Calculated properties

Within MACE-MPA-0 (machine-learned potential), Nb2CrRu intermetallic [P4/mmm] is found to have a C44 of 51.89 GPa, a polycrystalline Poisson's ratio ν (Hill average) of 0.365, a vL (polycrystal) of 6.153 km s⁻¹, a polycrystalline shear wave velocity of 2.836 km s⁻¹ and a ΘD (elastic) of 382.1 K.
La2AgSn2 intermetallic [P4/mbm] was studied in PET-OMat-S (machine-learned potential), where its C44 equals 45.08 GPa and its polycrystalline Poisson's ratio ν (Hill average) equals 0.277.